crystal & space group & system & method & theoretical VBM–CBM gap [eV] \\
\hline
W0.75Mo0.25O3 & P21/c & disordered solid solution & hybrid DFT (HSE06) & 2.86 \\
Ga0.625In0.375Se & P-6m2 & disordered solid solution & hybrid DFT (HSE06) & 1.53 \\